Simulation summary

1. C32H20N4 in P-1: r²SCAN+rVV10 average QTAIM charge of C 0.12 e, average QTAIM charge of H 0.07 e, average QTAIM charge of N -1.32 e